HSE06 run on quartz-type germania, Al_Ge–N_O pair, charge +1, spin 1/2, about C1 symmetry, nucleus: Ge with 3 O at 1.72 to 1.77 Å and 1 N at 1.92 Å, 1.92 Å from the atom with the most spin finished: ⁷³Ge NQCC (eQV_zz/h) = 29.7 MHz, asymmetry parameter of the electric-field-gradient (EFG) tensor = 0.19, atomic spin population (Voronoi partitioning) = 0.005 electrons, atomic s spin population ρ_s (PAW sphere) = -0.003 electrons, net p-electron spin within the atom's projector augmented-wave sphere = -0.006 electrons, N_d↑ − N_d↓ in the atom's PAW sphere = 0.006 electrons